{"compound": "Zr(NEtMe)4 adsorbed on bare cubic TaN(100), distorted", "system": "non-dissociative adsorption, θ = 0.65 nm⁻²", "method": "r2SCAN+rVV10", "remark": "the thin slab distorts; the surface is metastable, as it has a lower form", "d_min(N_ads-Ta_surf) [Å]": 2.33, "d_min(Zr_ads-N_surf) [Å]": 2.09, "largest change in d(Zr–N) from the free to the adsorbed molecule [Å]": 0.259, "largest change in d(C–N) from the free to the adsorbed molecule [Å]": 0.034, "largest change in d(C–H) from the free to the adsorbed molecule [Å]": -0.010}